We ran r2SCAN+rVV10 on the band of the Ru-C stretch of CH bonded to two C and Ru (mixed with the antisymmetric Hf-O stretch of O bonded to three Hf and Ru; symmetric Hf-O stretch of O bonded to two Hf and Ru; one mode per cell) at the reacting site after the step O-H* + RuCp2 → O-Ru(C5H5)* + CpH on hydroxylated (1̄11) surface of monoclinic HfO₂ with 2.3 terminal OH/nm² and 2.3 bridging OH/nm² (simulation cell of 1.3 nm²) (remark: the product may have lower forms) and found that its d_avg of the bonds involved in the stretching mode is 2.144 angstrom and its Cartesian IFC between the bonded atoms in the bond direction is 7.6 eV/Å².

We ran optB88-vdW//rev-vdW-DF2 on an adlayer of Me-amd on Al/Cu-terminated θ-CuAl2(101) (1.88 nm² cell, Me-amd: N,N'-dimethylacetamidinate) (remark: not checked against measurements; the surface itself rearranges; may be far too high, as forms that rebuild the surface were set aside) and found that its E_f/adsorbate (mean) at 4.8 per nm², gas references CH₄, NH₃ and H₂ is 3.97 eV.

We ran rev-vdW-DF2 on an ordered monolayer of the alcohol C10H5F17O (R-OH → RO* + ½ H2, R = 1H,1H,2H,2H-perfluorodecyl) on clean TiN(100) surface (3.2 molecules/nm², 2 per cell) (remark: this kind of calculation missed its lab check; such tilts were far too large) and found that its average cant angle of the tails, measured from the surface normal is 33 degrees.

We ran HSE06 (partly with r2SCAN force constants) + T-matrix on a Ca_Si center in 3C-SiC in No. 216 (charge state -1, 1 unpaired electron) (remark: not checked against measurements; the defect's scattering is probably a little low; a charged defect's resonance can depend on the cell's size; leaves out scattering by the defect's spin or reorientation; from a small supercell, whose images affect the defect strongly) and found that its first (lowest) phonon-scattering resonance frequency, from phase shifts, whether sharp or broad is 4.7 THz.

When an O atom (bonded to 3 Ga; 3.51 Å from the defect) at an O vacancy (charge +2; the missing O was bonded to 2 Ga and 1 Zn; nearest metals Ga at 1.8 Å, Zn at 1.9 Å, Ga at 2.7 Å, Ga at 2.7 Å and Ga at 3.4 Å) in amorphous oxide with a metal composition of In:Ga:Zn = 2:1:1 is calculated with HSE06 on r2SCAN geometries (remark: such values missed their lab check; a learned potential made the glass), the ¹⁷O C_Q is 5.71 MHz.

We ran r2SCAN ΔSCF on r2SCAN+rVV10 geometries on an O atom (in C4H10BO2; bonded to B and C; one of 2 alike) of the adsorbed product of the step O-H* + B(OEt)3 → O-B(OEt)2* + EtOH on OH-terminated α-cristobalite SiO₂(101) bearing 4.9 single Si–OH groups per square nanometer (0.61 nm⁻² coverage) (remark: not checked against measurements; the product may have lower forms) and found that its core-level O 1s binding-energy shift (relative to O bonded to B and C in gaseous B(OEt)3) is 0.10 eV, its initial-state part of the O 1s shift (relative to O bonded to B and C in gaseous B(OEt)3) is 0.70 eV and its final-state (screening) part of the O 1s shift (relative to O bonded to B and C in gaseous B(OEt)3) is -0.60 eV.

We ran r2SCAN+rVV10//rev-vdW-DF2 on cyclo[CCCH2CH2CHCHCH2CH2] adsorbed on Ir(100) (remark: the same calculation in rev-vdW-DF2 missed its lab check) and found that its formation energy referenced to gas-phase CH₄ and H₂ is 6.18 eV.

We ran G0W0@ωB97X-D3(BJ)//ωB97X-D3(BJ) on gaseous GaCl2(NiPr2) (name: dichloro(diisopropylamido)gallium) (remark: not checked against measurements) and found that its binding energy of occupied level 26, counted from the highest, with levels of like energy grouped is 27.2 eV and its binding energy of occupied level 27, counted from the highest, with levels of like energy grouped is 28.2 eV.

When a Zn atom (neighbours O at 1.89, 1.97 and 2.12 Å; H at 1.62 Å; nearest metal Zn at 2.77 Å; 1.62 Å from the defect) at interstitial H (charge -1; as H on metal; nearest metals Zn at 1.6 Å, Zn at 1.8 Å, Zn at 3.0 Å, Zn at 3.0 Å and Zn at 3.2 Å) in amorphous oxide of Ga and Zn in the atomic ratio 1:5 is calculated with r²SCAN (remark: such values missed their lab check; a learned potential made the glass; usually not the lowest form at this charge), the nuclear quadrupole coupling constant C_Q of ⁶⁷Zn is 39.8 MHz and the electric field gradient asymmetry parameter is 0.32.

When the surface reaction H₂O_ads → OH_ads + H_ads on Mo(110) with 1.7 × 10¹⁴ cm⁻² of preadsorbed C₆H₆ (A = 1.75 nm²) is calculated with harmonic transition-state theory on optB88-vdW//rev-vdW-DF2 (remark: the same calculation in rev-vdW-DF2 missed its lab check on clean surfaces' barriers), the log10 k_fwd (s⁻¹) at 200 °C is 9.5, the log10 k_fwd (s⁻¹) at 300 °C is 10.0, the log10 k_fwd (s⁻¹) at 400 °C is 10.4 and the log10 of the reverse rate constant in s⁻¹ at 300 °C, per site at unit coverages is -2.0.

We ran r2SCAN+rVV10 on rev-vdW-DF2 geometries on an ordered monolayer of the carboxylic acid C9H18O2 (R-COOH → RCOO* + ½ H2, R = octyl) on bare CoSi2(111), ending in a Si-Co-Si trilayer (4.1 molecules per nm², 2 per cell) (remark: this kind of calculation missed its lab check; such changes were mostly too negative) and found that its ΔWF upon coating is -2.85 eV.

We ran r2SCAN+rVV10 on an orthorhombic (Pca2_1) HfO₂(001) ferroelectric capacitor with W(110) electrodes at zero bias (8 cation planes thick, bcc W strained to fit the film, abrupt single-domain model, polarization counted from cubic fluorite, with 1/2 N added for each outermost cation at its top interface) (remark: not checked against measurements; such voltages were far off in lab checks, mostly with the wrong sign) and found that its (φ_n^top − φ_n^bottom)/e at zero displacement field is -0.10 V.

When an O atom (neighbours In at 2.12 Å (which has 5 O), In at 2.13 Å (3 O), Zn at 2.19 Å (5 O), In at 2.23 Å (6 O); 2.92 Å from the defect) at an O vacancy with one H 2.7 Å away (charge 0; as H on metal; the missing O was bonded to 3 In; the metals nearest to the vacant site are In at 1.7 Å, Zn at 2.4 Å, In at 2.5 Å, Zn at 2.5 Å and Zn at 3.2 Å) in amorphous oxide of In and Zn in the atomic ratio 2:1 is calculated with LAK on r2SCAN geometries (remark: a learned potential made the glass; the structure isn't a minimum in HSE06; it may ionize in a larger cell; this form is never the stable one in HSE06), the s-orbital spin population in the atom's PAW sphere is 0.003 electrons and the p-electron spin moment of the atom within its PAW sphere is 0.039 electrons.

We ran r²SCAN on a Ti_Y center in C-type Y₂O₃ (6-fold O-coordinated Y site, mean distance 2.28 Å, total magnetic moment 1 μB for q = +2 and 0 μB for q = +1, metastable configuration for q = +1) (remark: one charge would lose its carrier to a band) and found that its total mass-weighted distortion ΔQ (+2/+1) is 3.16 amu^½ Å and its maximum atomic displacement between charge states +2 and +1 is 0.43 angstrom.

We ran ωB97M-V/C-PCM//B3LYP-D4 with no outer waters on [Pt(C₃H₄N₂)(H₂O)₃]^2+ + C₃H₄N₂ <=> [Pt(C₃H₄N₂)₂(H₂O)₂]^2+ + H₂O (aqueous) (ligand, in any protonation state: pyrazole) (remark: the same calculation in ωB97M-V/SMD missed its lab check) and found that its log₁₀ K_bind (25 °C) is 14.2.

We ran B3LYP-D4/C-PCM on the first intermediate in the cleavage of the Si–O bond of the SiO₂ cluster model Si(OH)F₂-OSiH₃ by H₃PO₄ in aqueous solution (1 further explicit water, etchant at 1 mol/L, associative path; at this point: adduct) and found that its Si-O bond distance (bond to the leaving group) is 1.670 angstrom.

When an O atom (bonded to 2 Ga and 2 Zn; to 1 Ga and 3 Zn without the defect; 3.55 Å from the defect) at an O vacancy (charge 0; the missing O was bonded to 2 Ga and 1 Zn; nearest metals Zn at 1.5 Å, Ga at 1.9 Å, Ga at 2.4 Å, Ga at 2.9 Å and Zn at 3.2 Å) in amorphous oxide of Ga and Zn in the atomic ratio 1:2 is calculated with LAK on r2SCAN geometries (remark: such values missed their lab check; a learned potential made the glass; includes a lasting rearrangement of the glass), the ¹⁷O C_Q is 2.58 MHz.

When an O atom (bonded to 1 In and 3 Zn; 3.01 Å from the defect) at interstitial H (charge -1; as a hydroxyl; nearest metals Zn at 2.5 Å, In at 2.8 Å, Zn at 2.9 Å, Zn at 3.1 Å and In at 3.1 Å) in amorphous oxide of In and Zn in the atomic ratio 1:2 is calculated with r²SCAN (remark: such values missed their lab check; a learned potential made the glass; it may ionize in a larger cell; metals trap two of the electrons, and in HSE06 such forms are almost never as stable as charge +1), the ¹⁷O C_Q is 2.92 MHz and the electric field gradient asymmetry parameter is 0.74.

We ran r²SCAN on hydrogen interstitial in an amorphous Al₂O₃ capacitor stack with Ru(0001) electrodes (3.4 Å off the electrode's outermost plane at interface 1, located in a-Al₂O₃, 10.5×10¹³ per cm²) (remark: one site in one model; only one void was searched; not checked against measurements) and found that its formation energy at the metal gate Fermi level, chemical potential from H₂ molecules is 0.47 eV.

When the band of the scissor of CH2 bonded to C and Zn (one mode per cell) at the reacting site after the step ZnEt2 → ZnEt* + Et* on pristine Ru(0001) (simulation cell of 1.0 nm²) is calculated with PBEsol (remark: not checked against measurements; the product may have lower forms), the IR intensity per cell with the field normal to the surface is 0.1 km/mol.

When adsorbed AlI on Al-terminated Ni₂Al₃(101̄1) is calculated with RPBE//rev-vdW-DF2 (remark: the same calculation in rev-vdW-DF2 missed its lab check), the surface binding energy of the adsorbate, E_b (negative if bound) is -2.18 eV and the formation energy E_f with respect to solid aluminum and gaseous HI and H₂ is -1.78 eV.

When regular Si–O bond near the interface between amorphous SiO₂ and amorphous Al₂O₃ on top of it (0.4 Å into the amorphous Al2O3 from interface 1, total charge 0, reaction: Si-O + H2O → Si-OH + H-O) is calculated with r2SCAN+rVV10 (remark: one path at one site in one model; not checked against measurements), the energy barrier from the initial state to the transition state is 2.63 eV, the reverse activation energy is 1.84 eV and the E_FS − E_IS is 0.79 eV.

We ran binary-encounter-Bethe (BEB) theory on G0W0 levels//ωB97X-D3(BJ) on gaseous Ru(OMe)3 (name: trimethoxoruthenium) (remark: not checked against measurements) and found that its rate coefficient for ionization by electron impact (Maxwell–Boltzmann distribution, k_BT_e = 2 eV) is 8e-16 m³/s, its rate coefficient for ionization by electron impact (Maxwell–Boltzmann distribution, k_BT_e = 3 eV) is 5.4e-15 m³/s, its rate coefficient for ionization by electron impact (Maxwell–Boltzmann distribution, k_BT_e = 5 eV) is 3.1e-14 m³/s and its rate coefficient for ionization by electron impact (Maxwell–Boltzmann distribution, k_BT_e = 10 eV) is 1.5e-13 m³/s.

We ran LAK on r2SCAN geometries on an O atom (bonded to 2 In and 1 Ga; 2.80 Å from the defect) at an O vacancy (charge 0; the missing O was bonded to 3 In; nearest metals In at 1.7 Å, In at 2.0 Å, In at 2.3 Å, Ga at 3.0 Å and Ga at 3.5 Å) in amorphous oxide with a metal composition of In:Ga:Zn = 3:2:1 (remark: such values missed their lab check; a learned potential made the glass) and found that its ¹⁷O C_Q is 4.32 MHz.

When vacancy-mediated Rh diffusion in cubic TiC in No. 225 (substitutional on the Ti site, paired with a Ti vacancy, chemical potentials limited by the elemental phases or spontaneous vacancy formation, competing compounds neglected) is calculated with optB86b-vdW on r2SCAN geometries (remark: the same calculation in r2SCAN missed its lab check; an upper bound; a lower path may be missing; diffusion in real samples may be far faster), the activation energy of diffusion with equilibrium vacancies, Ti-rich is 9.50 eV and the activation energy of diffusion with equilibrium vacancies, C-rich is 8.64 eV.

We ran rev-vdW-DF2 on *CH₃CCHC → *CH₂CCHC + *H over Rh(100) (remark: not checked against measurements) and found that its reaction energy E_rxn, non-interacting separate adsorbates is -0.20 eV.

We ran r²SCAN on an In atom (bonded to 6 O at 2.07 to 2.56 Å) in amorphous In-Ga-Zn oxide (In:Ga:Zn = 10:1:1) (defect-free, quenched sample 5) (remark: such values missed their lab check, which had only other elements; a learned potential made the glass) and found that its ¹¹⁵In quadrupolar coupling constant C_Q is -198 MHz and its electric field gradient asymmetry parameter is 0.43.

We ran r²SCAN on a Ti_Hf center in ZrHfO₄ in No. 7 (μ_tot(q = 0) = 0 μB, μ_tot(q = -1) = 1 μB) (remark: the host also self-traps holes; such energies were too low in their lab check) and found that its vertical emission energy for radiative hole capture at charge state -1 is 2.35 eV and its vertical optical transition energy for hole ionization at q = 0 is 4.18 eV.

We ran HISS + one-dimensional multiphonon theory with HSE06 coupling on F on O's site next to interstitial F in InGaZnO4 in P2/m (with its cations ordered, on the O site with 2 Ga + 2 Zn neighbours at a mean 1.99 Å, net spin 2 μB at charge +2 and 1 μB at charge +1, in a metastable form at charge +1) (remark: such values missed their lab check badly, and real capture can be far faster) and found that its σ_p (direct multiphonon, 300 K, q = +1) is 1.1e-19 cm².

When a surface Ti atom (bonded to 8 Si, and to Br of the adsorbate; 0.1 Å above the adsorbate-free surface's top heavy atom; one of 2 alike) beside reacted Br2 (split into 2 × Br (on Ti)) on bare C54-phase TiSi₂(001) (0.64 nm⁻² coverage) is calculated with r2SCAN ΔSCF on r2SCAN+rVV10 geometries (remark: its lab check passed, but had no case like this; the thin slab distorts; the surface is metastable, as it has a lower form; other products may be lower), the binding energy offset of the titanium 2p3/2 photoemission peak from the substrate's own peak is 0.89 eV, the Ti 2p3/2 core-level shift excluding final-state screening, relative to the same line of the substrate is 1.20 eV and the screening component of the substrate-referenced titanium 2p3/2 binding-energy shift is -0.31 eV.

When interstitial Na at the 90° Shockley partial in Si in Fd-3m (Burgers vector 1/6⟨112⟩, line along ⟨110⟩, glide plane (111), core structure: glide set, with the double-period reconstruction, one defect per 15.4 Å of line) is calculated with r²SCAN, the nearest-neighbor distance of Na at the dislocation core, charge state +1 is 2.69 angstrom, the Löwdin charge on Na at the dislocation core in charge state +1 is 0.76 e, the separation between the most favourable binding site and the centre of the dislocation core in charge state +1 is 1.9 angstrom and the Voronoi excess volume, before segregation, of its most favourable core site at charge +1 is 3.4 %.

When a bilayer of HfSSe (Se-Hf-S from the bottom) on HfSSe (S-Hf-Se from the bottom) with its upper layer shifted 5/12 of the cell's long diagonal from AbC CbA stacking (sites lettered from the bottom, anions in capitals, AbC AcB is at 1/3) is calculated with r2SCAN+rVV10 (remark: not checked against measurements), the total energy relative to the AbC AcB stacking is 7.32 meV per unit cell, the perpendicular distance between facing atomic planes of neighbouring layers is 3.256 angstrom and the electrostatic potential offset between vacuum plateaus (top minus bottom) is 43.5 mV.